First-principles data

When vacancy-assisted Mg migration in titanium monosilicide (No. 62) (substituting for Si, with an Si vacancy partner, cell setting b < c < a) is calculated with optB86b-vdW on r2SCAN geometries (remark: the same calculation in r2SCAN missed its lab check; an upper bound), the activation energy of diffusion at a fixed vacancy concentration is 2.74 eV.
We ran PBEsol on r2SCAN geometries on La migration by the vacancy mechanism in NbAl3 (I4/mmm) (on Al's site, paired with a vacancy of Al) (remark: the same calculation in r2SCAN missed its lab check) and found that its activation energy of diffusion at a fixed vacancy concentration is 1.38 eV.
When vacancy-assisted Be migration in hafnium diboride (No. 191) (on the Hf sublattice, in a pair with one Hf vacancy) is calculated with RPBE on r2SCAN geometries (remark: the same calculation in r2SCAN missed its lab check; may not be converged with the cell's size), the activation energy of diffusion at a fixed vacancy concentration is 4.45 eV.
We ran PBEsol on r2SCAN geometries on vacancy-assisted Ti migration in zirconium disilicide (No. 63) (on Zr's site, paired with a Zr vacancy, axes c < a < b) (remark: the same calculation in r2SCAN missed its lab check) and found that its activation energy of diffusion at a fixed vacancy concentration is 5.20 eV.
When vacancy-assisted Ag migration in niobium diboride (No. 191) (on the Nb sublattice, in a pair with one Nb vacancy) is calculated with PBEsol on r2SCAN geometries (remark: the same calculation in r2SCAN missed its lab check; an upper bound), the activation energy of diffusion at a fixed vacancy concentration is 5.64 eV.
When vacancy-assisted Ir migration in dimolybdenum carbide (No. 60) (replacing molybdenum, paired with a molybdenum vacancy, with a < c < b) is calculated with RPBE on r2SCAN geometries (remark: the same calculation in r2SCAN missed its lab check), the activation energy of diffusion at a fixed vacancy concentration is 2.20 eV.
We ran RPBE on r2SCAN geometries on Hf migration by the vacancy mechanism in TiN (Fm-3m) (on Ti's site, paired with a vacancy of Ti) (remark: the same calculation in r2SCAN missed its lab check) and found that its activation energy of diffusion at a fixed vacancy concentration is 4.24 eV.
We ran optB86b-vdW on r2SCAN geometries on vacancy-assisted Sn migration in niobium carbide (No. 225) (on the C sublattice, in a pair with one C vacancy) (remark: the same calculation in r2SCAN missed its lab check) and found that its activation energy of diffusion at a fixed vacancy concentration is 2.88 eV.
When vacancy-assisted Sc migration in rhodium aluminide (No. 221) (on the Rh sublattice, in a pair with one Rh vacancy) is calculated with RPBE on r2SCAN geometries (remark: the same calculation in r2SCAN missed its lab check; may not be converged with the cell's size; an upper bound), the activation energy of diffusion at a fixed vacancy concentration is 3.14 eV.
When vacancy-assisted Sc migration in dititanium nitride (No. 136) (on the Ti sublattice, in a pair with one Ti vacancy) is calculated with optB86b-vdW on r2SCAN geometries (remark: the same calculation in r2SCAN missed its lab check), the activation energy of diffusion at a fixed vacancy concentration is 2.19 eV.
We ran optB86b-vdW on r2SCAN geometries on Zr migration by the vacancy mechanism in Mo3Si (Pm-3n) (on Mo's site, paired with a vacancy of Mo) (remark: the same calculation in r2SCAN missed its lab check) and found that its activation energy of diffusion at a fixed vacancy concentration is 2.88 eV.
We ran r2SCAN meta-GGA on vacancy-assisted Nb migration in titanium diboride (No. 191) (on the Ti sublattice, in a pair with one Ti vacancy) (remark: this method missed its lab check; may not be converged with the cell's size) and found that its activation energy of diffusion at a fixed vacancy concentration is 7.07 eV.